[HSE06] PbCd₂ZnSe₄ (Cm, no. 8): formation enthalpy = -0.65 eV per atom
[PBEsol] Rb₂AsSiH (P2₁/m, no. 11): formation enthalpy = -0.26 eV per atom
[PBEsol] BaPdSn₂ (C2/c, no. 15): formation enthalpy = -0.66 eV per atom
[r2SCAN] Cr₅Mo₂ (I4/mmm, no. 139) (remark: doubtful: the reference from which the result counts may be unsound): formation enthalpy = 0.30 eV per atom
[MACE-MPA-0 (machine-learned potential)] Na₂Li₂HfS₂O₂ (C2/m, no. 12): formation enthalpy = -1.85 eV per atom
[BEEF-vdW] Cd₃Zn₄S₃Te₄ (R3m, no. 160) (remark: doubtful: it includes the strain energy of another functional's geometry): formation enthalpy = -0.51 eV per atom
[LDA] Sc₂IrNi₂Pt (C2/c, no. 15) (remark: doubtful: it includes the strain energy of another functional's geometry): formation enthalpy = -0.76 eV per atom
[LDA] Nb₂NiBi (P2₁/m, no. 11) (remark: doubtful: it includes the strain energy of another functional's geometry): formation enthalpy = 0.10 eV per atom